Simulation summary

formula	symmetry	system	functional	remark	result
Ba2Bi2O5	P21/c	Ba migration by the interstitial mechanism, charge: 2, path: the easiest that leads in all three directions	r²SCAN on a learned potential's paths	-	migration barrier in all three directions 0.84 eV
Al2BiS4	P4/nnc, tetragonal	substitutional oxygen on the sulfur site (OS)	HSE06 hybrid DFT	-	transition level above valence band (+4/0) 0.59 eV; transition level below conduction band (+4/0) 2.79 eV
ferroelectric lithium metaniobate	-	substitutional aluminum on the lithium site (AlLi)	HSE06 hybrid DFT	further charges may be stable	zero phonon line (hole capture at charge +1) 4.38 eV; relaxation energy (hole capture at charge +1) 0.69 eV; mean phonon energy (hole capture at charge +1) 89 meV; lower bound on the Huang Rhys factor (hole capture at charge +1) 7.7; classical barrier to nonradiative capture (hole capture at charge +1) 4.92 eV; emission peak if radiative (hole capture at charge +1) 3.69 eV
NiTeO4	Imma, orthorhombic	-	r²SCAN+U+rVV10	-	layer ionisation energy 7.31 eV; layer electron affinity 5.62 eV; layer thickness between outermost nuclei 6.08 Å; layer spacing in the crystal 8.38 Å; shortest contact between layers 2.78 Å